Calculated properties

Crystal; Symmetry; Case; Functional; Result
Ta; Im-3m; under a constant hydrostatic pressure of 4 GPa, in shear on (112) along [-1-11], other stresses relaxed, stress and strain counted from the hydrostatic state; DFT (r2SCAN); "ΔH_strain at 1.4% shear strain 0.6 meV/atom; ΔH_strain at 3.5% shear strain 4.0 meV/atom; ΔH_strain at 7% shear strain 16.1 meV/atom; ΔH_strain at 10.5% shear strain 35.1 meV/atom; ΔH_strain at 14% shear strain 58.2 meV/atom"
WSi2; I4/mmm; C11b structure, under a constant hydrostatic pressure of 8 GPa, in shear on (110) along [1-11], other stresses relaxed, stress and strain counted from the hydrostatic state; DFT (r2SCAN); "ΔH_strain at 21% shear strain 333.4 meV/atom; ΔH_strain at 24.5% shear strain 426.4 meV/atom; ΔH_strain at 28% shear strain 518.6 meV/atom"
TiN; Fm-3m, no. 225; relaxed [100] tensile loading at a fixed hydrostatic pressure of 4 GPa, with the pressurized crystal as the stress and strain reference; DFT (r2SCAN); "deformation enthalpy at 1% elongation 1.8 meV/atom; deformation enthalpy at 2.5% elongation 10.3 meV/atom; deformation enthalpy at 5% elongation 37.0 meV/atom; deformation enthalpy at 7.5% elongation 75.5 meV/atom"
AlN; P63mc; wurtzite structure, under a constant hydrostatic tension of 2 GPa, in shear on (0001) along [1-100], other stresses relaxed, stress and strain counted from the hydrostatic state; DFT (r2SCAN); "ΔH_strain at 21% shear strain 158.0 meV/atom; ΔH_strain at 24.5% shear strain 206.8 meV/atom; ΔH_strain at 28% shear strain 258.1 meV/atom; ΔH_strain at 29.6% shear strain 282.0 meV/atom; ΔH_strain at 31.5% shear strain 309.9 meV/atom; ΔH_strain at 35% shear strain 357.8 meV/atom"